Sn2Ga4Cu3Ni8Ge2 (Pm, No. 6) / DFT (r2SCAN) / atomic volume: 14 Å^3/atom
LaNdS2 (R-3m), no spin / DFT (r2SCAN) / atomic volume: 25 Å^3/atom
MgB2C (Cmcm, No. 63) / DFT (r2SCAN) / atomic volume: 9 Å^3/atom
dipotassium ferrate (Pnma, No. 62) / r2SCAN+U / atomic volume: 16 Å^3/atom